DFT results

[r²SCAN] Lu2Cu2Co2As3P [C2]: average nearest-neighbor distance around P (CN = 5) = 2.259 angstrom, average nearest-neighbor distance around As (CN = 5) = 2.389 angstrom